First-principles data

InGaZnO4 (amorphous, quench rate = 270 K/ps), O atom (bonded to 1 Ga and 2 Zn; to 1 In, 1 Ga and 2 Zn without the defect; 2.60 Å from the defect) at an O vacancy holding one H (charge +1; as H on metal; the missing O was bonded to 1 In, 1 Ga and 2 Zn; nearest metals Ga at 1.9 Å, Zn at 2.4 Å, Zn at 2.5 Å, In at 2.8 Å and Ga at 3.3 Å) by LAK on r²SCAN geometries (remark: such values missed their lab check; a learned potential made the glass) => quadrupole coupling C_Q of ¹⁷O 2.42 MHz